| Compound | Space group | Theory | G0W0 band narrowing at the Fermi level (r2SCAN starting point) [%] | Occupied band width W_occ (G0W0 starting from r²SCAN) [eV] | G0W0 quasiparticle weight at the Fermi level (r2SCAN starting point) |
|---|---|---|---|---|---|
| Bi₂O₂(BO₃) | Cmc2₁, orthorhombic | G₀W₀@r2SCAN | -3 | 7.32 | 0.576 |